Within MACE-MPA-0 (machine-learned potential), TaCo3Si5 [Imm2] is found to have an average volume per atom of 14 Å3/atom. Ge3Si4C3 [R3m] (ε_[11-20] = +3%, uniaxial) was studied in DFT (PBEsol), where its average volume per atom equals 15 Å3/atom. Cu2SrO2 [I4_1/amd] (+1.5% biaxial strain parallel to (110), zero out-of-plane strain) was studied in DFT (PBEsol) (remark: doubtful), where its mean biaxial stress (tension positive) equals 3.417 GPa. Fe3Mo [P6_3/mmc] was studied in PET-OMat-S (machine-learned potential), where its E_form equals 0.1 eV per atom. Within PBEsol+SOC, Bi2UO6 [P-3m1] is found to have a harmonic average of the effective mass of holes over crystal directions of 1.431 m_e. ScHfIrCo [F-43m] (-1% biaxial strain in the (110) plane) was studied in MS-PBEl, where its net spin moment equals 0.3 μB per atom. Within SG4, InHfLu [P4/nmm] is found to have an E_form of -0.2 eV per atom. SnNbZr2S8 [P2/m] was studied in LDA (VWN), where its N(E) within ~0.4 eV of EF equals 0.282 states/eV per atom.